Simulation summary

compound  symmetry  case  theory  remark  γ-surface energy at the full slip vector, atoms relaxed only perpendicular to the slip plane [mJ/m²]
rhodium aluminide  Pm-3m, cubic  shear displacement of 1/2[11-1] across the (112) slip plane  LDA on r2SCAN geometries  not checked against measurements  1570